* scandium cobalt iron germanide (ScCoFeGe$_2$) in I$\bar{4}$m2, biaxial ε$_∥$ = -0.75%, (001) plane: PBEsol electronic density of states near the Fermi level (within about 0.2 eV) 0.666 states/eV per atom, ΔE vs. the undeformed cell 1.332 meV per atom, direction-averaged in-plane stress σ$_{ip}$ (positive for tension) -1.728 GPa
* NbW intermetallic in Cmmm, at a pressure of 7.5 GPa: HSE06 electronic density of states near the Fermi level (within about 0.2 eV) 0.569 states/eV per atom, average electron speed at the Fermi level 8.099 10⁵ m/s
* wurtzite magnesium selenide, [1$\bar{1}$00] axis strained uniaxially by +2.25%: HSE06 calculated min. direct gap 3.550 eV, ΔE vs. the undeformed cell 2.025 meV per atom, uniaxial stress (tension positive) 1.109 GPa; vs measured: unstrained MgSe (zincblende, F-43m): band gap 4.0 eV
* IrIn6 in P4/mmm, -1.5% biaxial strain in the (110) plane: PET-MAD-S 1.6 (machine-learned potential) ΔE vs. the undeformed cell 2.441 meV per atom, direction-averaged in-plane stress σ$_{ip}$ (positive for tension) -1.095 GPa
* hafnium gallium oxide (Hf$_2$GaO) in Cm: MACE-MPA-0 (machine-learned potential) (remark: doubtful: it relaxed to a cell whose proportions differ from the given one's by over 8%) mean atomic volume 15.8 Å³/atom
* CaCu$_2$Se$_4$Si in I$\bar{4}$2m: MACE-MPA-0 (machine-learned potential) (remark: without LO-TO splitting) maximum zone-center phonon frequency (no LO-TO splitting) 382 cm^-1
* Al$_2$O$_7$Si$_2$ in C2/m: MACE-MPA-0 (machine-learned potential) bulk modulus B$_0$ 171 GPa
* tantalum cobalt silicide (Ta$_4$CoSi) in I422: PBEsol+DMFT maximum PM-phase persistent d-shell moment 0.142 Bohr magnetons, largest unscreened (instantaneous) d-shell local moment 1.468 Bohr magnetons, quasiparticle mass renormalisation 1.068
* AsAuIn$_2$Te$_2$ in I$\bar{4}$m2: BEEF-vdW (remark: without LO-TO splitting) maximum zone-center phonon frequency (no LO-TO splitting) 187 cm^-1
* AsGa$_2$In$_2$NPSb in Pm: PET-OMat-S (machine-learned potential) longitudinal wave velocity of the polycrystalline aggregate 4.284 km s⁻¹, speed of sound (shear waves, polycrystal) 2.335 km s⁻¹, Θ$_D$ (elastic) 270.8 K
* CaMgAu2 in P4/mmm, +1.2% shear strain between [100] and [001]: PET-MAD-S 1.6 (machine-learned potential) (remark: without LO-TO splitting) maximum zone-center phonon frequency (no LO-TO splitting) 242 cm^-1
* SrErIr$_4$ intermetallic in F$\bar{4}$3m: HISS (remark: doubtful: the run may have ended in a false, metastable or unconverged electronic or spin state) total magnetic moment per atom 0.60 μ_B/atom